First-principles data

tetragonal PtRu (P4/mmm), (110)-oriented surface, 7.6 Å thick layer; vdW-DF-cx; density of states within about 0.2 eV of the Fermi energy: 1.573 states/eV per atom
tetragonal NiMo₂Ti₃ (P4/mmm), neutral vacancy on the Ni sublattice, 24-atom host supercell, chemical potentials taken from the elemental phases; DFT-PBEsol; E_form: 2.32 eV
rhombohedral Bi₂SrLi₄ (R3̄m), (101̄0)-oriented surface, 4.1 Å thick layer; TASK; work function Φ: 2.30 eV
cubic In₇Y (Fm3̄m), Cd dopant on an In site (next to 10 In and 2 Y), 1 of 28 replaced; SevenNet-0 (machine-learned potential); substitutional energy: 0.06 eV
monoclinic WO₃ (Cc); DFT-PBEsol (remark: doubtful); formation energy: -2.21 eV per atom [observed: WO3 (monoclinic, P21/c): formation enthalpy = -842.7 kJ/mol (298 K)]
orthorhombic CrHfP (Pnma), (001)-oriented surface, 14.9 Å thick layer; PET-OMat-S (machine-learned potential); γ_surf: 2.11 J/m2
orthorhombic Au₂PdHf (Pmmn); r2SCAN+rVV10+SOC; density of states within about 0.4 eV of the Fermi energy: 0.384 states/eV per atom
orthorhombic La₃GeSe₂ (Immm), neutral La self-interstitial, supercell of 30 atoms; r2SCAN+SOC; density of states within about 0.4 eV of the Fermi energy: 0.456 states/eV per atom
tetragonal RuCeAsO (P4/nmm); r2SCAN+SOC; density of states within about 0.2 eV of the Fermi energy: 0.718 states/eV per atom; largest local spin magnetic moment μ_spin: 0.662 μ_B; magnitude of the largest atomic orbital magnetic moment: 0.231 μ_B
orthorhombic Al₅InP₆ (C222), neutral Cu interstitial, 24-atom host supercell, chemical potentials taken from the elemental phases; DFT-PBEsol; E_form: 1.52 eV
Al₃PdIr₂Zr₃, (101̄0)-oriented film, thickness ≈ 12 Å, indices referred to the ordered cell, Ta substituted for the outermost Zr; DFT (r2SCAN); density of states within about 0.2 eV of the Fermi energy: 0.603 states/eV per atom
Cs2NaMnH6 (P-3m1); MS2; largest local spin magnetic moment μ_spin: 1.940 μ_B
tetragonal Mn₂YB₂ (I4/mmm); hybrid DFT (HSE06); theoretical E_gap: 0.00 eV
rhombohedral Sn₄ZnCo₂ (R3̄m), neutral Zn-on-Co antisite, supercell of 28 atoms; DFT-PBEsol; density of states within about 0.4 eV of the Fermi energy: 0.491 states/eV per atom
tetragonal Rh₂TaHf₃ (P4/mmm); TASK; density of states within about 0.2 eV of the Fermi energy: 0.573 states/eV per atom
orthorhombic Ga₂BaSi₂ (Cmcm), neutral vacancy on the Ga sublattice, supercell of 30 atoms; HISS; density of states within about 0.4 eV of the Fermi energy: 0.192 states/eV per atom
rhombohedral Co₃MoSi₄ (R3); DFT (r2SCAN); density of states within about 0.4 eV of the Fermi energy: 0.685 states/eV per atom
rhombohedral AlInZn₃Se₆ (R3); r2SCAN+D3(BJ); theoretical widest DOS gap near the Fermi level EF: 1.900 eV; theoretical electronic gap between occupied and empty levels: 1.900 eV
tetragonal SnCdK₂S₄ (I4̄2m), (001)-oriented surface, 13.4 Å thick layer; optB88-vdW (remark: doubtful: it includes the strain energy of another functional's geometry); γ_surf: 0.87 J/m2
ZrTi2Ni4Ge4 (Imm2); DFT (r2SCAN); density: 7.591 g/cm3; mean distance to the closest neighbouring atom: 2.434 angstrom; a-axis lattice constant: 3.846 angstrom; lattice parameter b: 6.421 angstrom; c-axis lattice parameter: 12.62 angstrom; average nearest-neighbor distance around Zr (CN = 6): 2.804 angstrom
monoclinic V₂Zr₂C₃N (C2/m); OFR2; density of states within about 0.4 eV of the Fermi energy: 0.418 states/eV per atom
V3Te (Pm-3n), Ta substituting for V, 1 in 24; r2SCAN+rVV10; substitutional energy: 0.60 eV
tetragonal Fe₄VTi₃ (P4/mmm), (110)-oriented surface, 10.2 Å thick layer; DFT-PBEsol; γ_surf: 2.67 J/m2
AgHg2GaSe4 (I-42m), In substituting for Hg, 1 in 8; DFT (r2SCAN); a-axis lattice constant: 6.115 angstrom; c-axis lattice parameter: 11.76 angstrom; doped-site bond distance d_avg, averaged over the 4 nearest neighbours: 2.645 angstrom; volumetric strain based on volume per atom: 0.978 %
cubic IrYCa (F4̄3m), (110)-oriented surface, 7.1 Å thick layer; N12-SX; electron affinity (EA): 2.84 eV
orthorhombic CdUO₄ (Cmmm), (010)-oriented surface, 7.1 Å thick layer; HSEsol; theoretical direct gap Eg,dir: 3.772 eV
tetragonal Rh₆VTa (P4/mmm), neutral vanadium-on-Ta antisite, 32-atom host supercell, chemical potentials taken from the elemental phases; DFT-PBEsol; E_form: 0.90 eV
TaCoNiAl (F-43m), (110) surface, 8.3 Å film; DFT (LDA); density of states within about 0.2 eV of the Fermi energy: 0.831 states/eV per atom
stannite-type InMn₂CuSe₄ (I4̄2m), neutral Cu-on-Mn antisite, supercell of 32 atoms; PBEsol+DMFT; largest long-lived d-shell local moment in the paramagnetic state: 4.786 μ_B; max. d-shell μ_inst: 4.809 μ_B
orthorhombic GaAlPd₂Mg₆ (Pmm2); PET-MAD-S 1.6 (machine-learned potential) (remark: doubtful: the cell and its end members may not have kept one structure); E_mix (ref. Mg₃PdGa and Mg₃PdAl, both Pmmn): 1.526 meV per atom
stannite SnCdCu₂S₄; vdW-DF3-opt1; theoretical widest DOS gap near the Fermi level EF: 0.444 eV; theoretical electronic gap between occupied and empty levels: 0.027 eV [observed: band gap = 1.39 eV (tetragonal)]
Mg4Ag3 (R-3), neutral Mg vacancy (next to 7 Ag and 7 Mg), 28-atom cell, Ag-rich; DFT (r2SCAN) (remark: doubtful); E_form: 0.00 eV